{"compound": "BN", "space_group": "F-43m", "system": "Bi on B's site", "method": "DD-RSH-CAM", "remark": "not converged with the cell's size", "zero-phonon line (ZPL) for hole capture at q = +1 [eV]": 3.30, "relaxation energy E_rel (hole capture, initial charge +1) [eV]": 0.61, "average phonon energy for hole capture in charge state +1 [meV]": 131, "lower bound to the Huang-Rhys S factor for hole capture at a centre in charge state +1": 4.7, "classical activation barrier to radiationless hole capture at a centre of charge +1 [eV]": 2.96, "PL peak position for radiative hole capture by the +1 charge state [eV]": 2.69}
{"compound": "reaction Mo((CH3)3CN)2Cl2* → Mo(CH3C(CH2)(CH3)N)((CH3)3CN)Cl2* + H* on Mo(110) precovered with 3.4 C2H5 per nm²", "system": "slab cell with a surface area of 1.75 nm²", "method": "harmonic transition-state theory on rev-vdW-DF2", "remark": "this method missed its lab check on clean surfaces' barriers; may be too fast, as any rise to the separated fragments isn't counted", "log10 γ (reaction probability per gas-phase collision with the surface, no blocking by the layer, 300 °C)": 0.0}
{"compound": "monoclinic hafnium oxide", "system": "Ca–N complex (Ca(Hf)–N(O)), charge -2, spin 1/2, on the O site with 4 Hf at a mean 2.20 Å, about C1 symmetry, nucleus: Hf with 6 O at 2.04 to 2.30 Å and 1 N at 2.14 Å, 2.14 Å from the atom with the most spin", "method": "HSE", "remark": "the isotropic part lacks core polarization", "isotropic component of the ¹⁷⁷Hf hyperfine tensor [MHz]": -19.3, "¹⁷⁷Hf anisotropic hyperfine parameter b (A∥ = a + 2b) [MHz]": 1.00}
{"compound": "reaction Ru(Cp)* → Ru* + (Cp)* on Al/Ru-terminated RuAl(110)", "method": "harmonic transition-state theory on r2SCAN+rVV10//rev-vdW-DF2", "remark": "the same calculation in rev-vdW-DF2 missed its lab check on barriers; a much lower path may exist; DFT didn't follow the whole path; the slab's lower magnetic state isn't used", "log₁₀ of the forward rate constant kf (s⁻¹) at 200 °C": -3.9, "log₁₀ of the forward rate constant kf (s⁻¹) at 300 °C": -1.1, "log₁₀ of the forward rate constant kf (s⁻¹) at 400 °C": 0.9, "300 °C reverse rate constant per site at unit coverages, log10(k/s⁻¹)": 7.0}
{"compound": "CoSi2", "space_group": "Fm-3m", "system": "Ga migration by the interstitial mechanism", "method": "RPBE on r2SCAN geometries", "remark": "not checked against measurements; a lower, disordered structure isn't counted", "migration energy in the (010) plane [eV]": 2.64, "Em (3D) [eV]": 2.73, "transition-state solution energy of Ga, highest saddle, vs. elemental bulk Ga [eV]": 4.36}
{"compound": "amorphous mixed oxide of indium, gallium and zinc in the atomic proportions 1:1:4", "system": "O atom (neighbours Zn at 1.94 Å (which has 5 O), Zn at 2.02 Å (4 O), In at 2.08 Å (5 O), Zn at 2.19 Å (4 O); 2.21 Å from the defect) at an O vacancy with one H 4.2 Å away (charge -1; as H on metal; the missing O was bonded to 1 In and 3 Zn; the metals nearest to the vacant site are Ga at 1.5 Å, In at 1.8 Å, Zn at 2.5 Å, Zn at 2.6 Å and Zn at 3.3 Å)", "method": "LAK ΔSCF on r2SCAN geometries", "remark": "not checked against measurements; a learned potential made the glass; metals trap two of the electrons, and in HSE06 such forms are almost never as stable as charge +1; without the cell's charged background, about 0.2 eV higher per unit of positive charge", "O 1s BE shift vs. mean O BE of the defect-free film [eV]": -1.47}
{"compound": "luzonite-type Ga0.75Al0.25As", "system": "Cu at an interstitial site (Cu(i)), alloy with an ordered atomic arrangement", "method": "r²SCAN", "Bader charge on Cu for defect charge state q = +1 [e]": 0.27}
{"compound": "Sn substituted for one Si atom in the top plane of the Si-terminated C49-TiSi2(021) surface", "system": "b the longest axis and a the shortest", "method": "RPBE on rescaled rev-vdW-DF2 geometries", "remark": "the same calculation in rev-vdW-DF2 missed its lab check on pure metals; the real surface would probably be partly covered by its own adatoms", "E_sub (Sn replacing Si, solid α-Sn and solid Si references) [eV]": -0.23, "impurity segregation energy, E(this site) − E(same site type 5.4 Å deep) [eV]": -1.87}
{"compound": "Al2O3/In0.5Ga0.5As(110) interface with a nearby oxygen vacancy", "system": "0.8 Å into the amorphous Al2O3 from interface 2, the lower (110) face of In0.5Ga0.5As against Al2O3, at a site bonded to 2 Al + 1 Ga", "method": "HSE", "remark": "one site in one model; one charge is only metastable; includes a wider rearrangement of the stack; this method missed its lab check; includes rebonding", "mass-weighted distortion ΔQ (0/-1) [amu^½ Å]": 4.8}
{"compound": "Si₂Ge≡Si• centre near the HfO2/SiO2/Si0.75Ge0.25(001) interface, Si0.75Ge0.25 pseudomorphically strained to Si", "system": "0.4 Å into the Si0.75Ge0.25 from interface 1, the upper (001) face of Si0.75Ge0.25 against SiO2, total charge 0, reaction: Si• + NH3 → Si-NH2 + H", "method": "RPBE", "remark": "one path at one site in one model; the bonds that change differ from those named; the released atom ends up bonded, not free; not checked against measurements", "initial-state energy, EIS, with the lone neutral dangling bond and NH3 in the gas phase as the energy zero [eV]": -0.39, "ΔETS vs. DB⁰ + NH3(g) [eV]": 1.12}
{"compound": "IrSi", "space_group": "Pnma", "system": "dissolved Sb, rich limits set by the pure elements or spontaneous vacancies, ignoring other compounds", "method": "RPBE on r2SCAN geometries", "remark": "not checked against measurements", "activation energy for interstitial diffusion at equilibrium under Ir-rich conditions, referenced to the most stable site [eV]": 5.26, "activation energy for interstitial diffusion at equilibrium under Si-rich conditions, referenced to the most stable site [eV]": 3.93}
{"compound": "α-quartz silica", "space_group": "P3221", "system": "C–Cu complex (C(O)–Cu(i)), spin state with total moment 2 μB for defect charge +1 and 1 μB for defect charge 0", "method": "HISS", "remark": "the spin is unsure; such values missed their lab check", "lattice relaxation energy in charge state +1, starting from the relaxed structure of charge state 0 [eV]": 1.13, "lattice relaxation energy in charge state 0, starting from the relaxed structure of charge state +1 [eV]": 1.42}
{"compound": "sinoite (disilicon dinitride oxide)", "system": "Pd at an interstitial site (Pd(i)), at the energy minimum of the migration path", "method": "HSE", "remark": "not checked against measurements", "relaxation volume of the defect with charge 0 [Å^3]": 3.1}
{"compound": "amorphous Ga-Zn oxide (Ga:Zn = 1:5)", "system": "O atom (bonded to 4 Zn; 3.08 Å from the defect) at an O vacancy (charge 0; the missing O was bonded to 4 Zn; nearest metals Zn at 1.5 Å, Zn at 1.7 Å, Zn at 2.4 Å, Zn at 2.9 Å and Zn at 3.0 Å)", "method": "HSE06 on r2SCAN geometries", "remark": "such values missed their lab check; a learned potential made the glass; includes a lasting rearrangement of the glass", "nuclear quadrupole coupling constant C_Q of ¹⁷O [MHz]": -2.18}
{"compound": "Zr-substituted 2H-MoSe2 (P63/mmc, 4.17% of Mo replaced, N_Zr = 6.7×10²⁰ cm⁻³)", "system": "layered crystal in bulk form, neutral dopant superlattice, r2SCAN+rVV10 cell parameters of the undoped host, SOC excluded", "method": "LAK on r2SCAN+rVV10 geometries", "remark": "the same calculation in HSE06 missed its lab check", "theoretical energy gap change of the dopant-free host with an equal number of holes in a homogeneous neutralizing background [eV]": 0.003}
{"compound": "magnesium oxide", "space_group": "Fm-3m", "system": "Na–Sc complex (Na(Mg)–Sc(Mg)), charge 0, atom: Na with 6 O at 2.19 to 2.24 Å, part of the defect", "method": "r2SCAN ΔSCF", "remark": "such values missed their lab check, which had only other elements", "Na 1s XPS chemical shift vs. Na on the Mg site (q = -1) [eV]": 0.51, "initial-state Na 1s binding-energy shift with respect to the Na_Mg defect with charge -1 [eV]": 0.53, "final-state screening term in ΔEB(Na 1s) relative to Na_Mg(q = -1) [eV]": -0.02}
{"compound": "amorphous mixed oxide of indium, gallium and zinc in the atomic proportions 1:3:6", "system": "Ga atom (bonded to 4 O; 3.28 Å from the defect) at an O vacancy with one H 2.9 Å away (charge -1; as H on metal; the missing O was bonded to 1 Ga and 2 Zn; the metals nearest to the vacant site are Ga at 1.5 Å, Zn at 1.7 Å, Zn at 1.8 Å, Zn at 2.7 Å and Ga at 3.3 Å)", "method": "LAK on r2SCAN geometries", "remark": "such values missed their lab check; a learned potential made the glass; metals trap two of the electrons, and in HSE06 such forms are almost never as stable as charge +1", "⁷¹Ga quadrupolar coupling constant C_Q [MHz]": 26.3}
{"compound": "amorphous In-Ga oxide (In:Ga = 3:1)", "system": "In atom (neighbours O at 2.07, 2.11, 2.16 and 2.20 Å; H at 1.79 Å; nearest metal In at 3.36 Å; 1.79 Å from the defect) at interstitial H (charge -1; as H on metal; nearest metals In at 1.8 Å, In at 1.9 Å, In at 3.0 Å, In at 3.1 Å and In at 3.1 Å)", "method": "r2SCAN ΔSCF", "remark": "not checked against measurements; a learned potential made the glass; usually not the lowest form at this charge; without the cell's charged background, about 0.2 eV higher per unit of positive charge", "In 3d BE shift vs. mean In BE of the defect-free film [eV]": -0.06}
{"compound": "Ga2O3 in the amorphous phase", "system": "Ga atom (bonded to 4 O; 3.68 Å from the defect) at interstitial H (charge -1; as H on metal; nearest metals Ga at 1.6 Å, Ga at 2.0 Å, Ga at 3.1 Å, Ga at 3.6 Å and Ga at 3.6 Å)", "method": "r²SCAN", "remark": "not checked against measurements; a learned potential made the glass; usually not the lowest form at this charge; without the cell's charged background, about 0.2 eV higher per unit of positive charge; with the core hole its sign may differ", "initial-state ΔBE(Ga 1s) vs. the Ga mean in the defect-free film [eV]": -0.23, "Ga 1s binding energy shift in the initial-state approximation, relative to the same atom without the defect [eV]": -0.14}
{"compound": "O vacancy with added N near the interface of amorphous Al2O3 on ZnO(11-20)", "system": "in the ZnO, 0.5 Å away from interface 1", "method": "HSE", "remark": "one site in one model", "net spin moment of the cell at charge 0 [μB]": 1, "shortest bond distance from the N atom, to a neighbouring Al, charge state 0 [Å]": 1.898, "IAO atomic charge of N for the defect in charge state 0 [e]": -1.17, "largest atomic Hirshfeld spin population, on N, charge state 0 [μB]": 0.67}
{"compound": "one nitrogen atom introduced into the amorphous W64B20N16 structure", "system": "single periodic cell, energetically preferred site, surrounded by W at 2.04, 2.08, 2.08, 2.26, 2.32 Å, static energies without ZPE", "method": "PBEsol on rescaled r2SCAN geometries", "remark": "not checked against measurements; a site's energy may be too low, if the glass itself settled; a most stable site has a host atom moved to another place, and a lower one may have been missed; a learned potential made the glass", "solution energy Es per dissolved atom at the energetically preferred site, from N2 gas [eV]": -1.98}
{"compound": "GaSe monolayer, free-standing, with one top-side Se point vacancy and one Cs atom", "system": "adatom arriving from the upper side, at its relaxed position, 63-atom periodic layer", "method": "r2SCAN+rVV10", "highest occupied eigenvalue aligned to the electrostatic vacuum potential on the atom's side [eV]": -3.80, "bottom empty electronic level, measured from the vacuum level on the side where the atom sits [eV]": -3.24}
{"compound": "aqueous SiF3-C(SiH3)3 + F⁻ reaction (Si-C cleavage, SiC or SiCO cluster model)", "system": "plus 3 explicit H2O, etchant conc. 1 M, proceeding associatively", "method": "PBE0-D3(BJ)/SMD//B3LYP-D4", "remark": "this method missed its lab check; the change with temperature is unreliable; rough, as its top isn't a saddle", "log10(k_Eyring/s⁻¹) per bond at 80 °C with 1 mol/L etchant": -1.0}
{"compound": "the reaction BHF2* → BHF* + F* on Ir(100)", "method": "r2SCAN+rVV10//rev-vdW-DF2", "remark": "the same calculation in rev-vdW-DF2 missed its lab check; the path may rise further; only an estimate, as no saddle converged; a reactant or product has no intact minimum; further bonds break past the saddle", "transition-state level on the energy profile, with the gas-phase reactant as zero [eV]": -0.26}